1. SiO2 (space group C2/m): r2SCAN meta-GGA b-axis electron effective mass 0.59 m₀, electron effective mass perpendicular to the bc plane 0.64 m₀, me*[001] 0.78 m₀; vs expt.: SiO2 (amorphous): electron mass = 0.5 m_e (film, tunnelling effective mass, thermally grown thin oxide, Fowler-Nordheim tunnelling)
2. BaS3 (space group P21212): r2SCAN+rVV10 b-axis electron effective mass 0.23 m₀, me*[001] 0.58 m₀, electron effective mass along a 2.2 m₀
3. rhombohedral Co2(SO4)3 (space group R-3c): r2SCAN+U effective mass of electrons in the (001) plane 13 m₀, me*[001] 5.9 m₀
4. triclinic C27H20Br2O3 (space group P1): r2SCAN+rVV10 me* at 4° from c 32 m₀
5. orthorhombic Ca3PtP2 (space group Pnma): r2SCAN meta-GGA b-axis electron effective mass 0.67 m₀, me*[001] 0.70 m₀, electron effective mass along a 1.1 m₀
6. triclinic C20H5F5 (space group P-1): r2SCAN+rVV10 electron effective mass me* at 24° to [011] 6.0 m₀, electron effective mass me* at 4° from a 9.1 m₀
7. Cs2LiPS4 (space group Fddd): r2SCAN+rVV10 b-axis electron effective mass 0.72 m₀, electron effective mass along a 1.1 m₀, me*[001] 1.2 m₀
8. monoclinic Cs3Rb4AgF8 (space group C2/m): r2SCAN meta-GGA electron effective mass in a direction tilted 23 degrees from the perpendicular to the ab plane 0.71 m₀, effective mass of electrons in the plane perpendicular to that direction 0.64 m₀
9. MoO(PO4) (space group Pnma): r2SCAN+U b-axis electron effective mass 1.0 m₀, electron effective mass along a 1.1 m₀, me*[001] 32 m₀
10. hexagonal Nd3CuSiS7 (space group P63): r2SCAN meta-GGA effective mass of electrons in the (001) plane 1.0 m₀, me*[001] 0.62 m₀
11. monoclinic Mg2NiTa2O8 (space group C2/c): r2SCAN+U me*[001] 2.5 m₀, b-axis electron effective mass 4.6 m₀, electron effective mass along a 29 m₀
12. stannite-type Cu2MnSnS4: r2SCAN meta-GGA effective mass of electrons in the (001) plane 0.25 m₀, me*[001] 0.26 m₀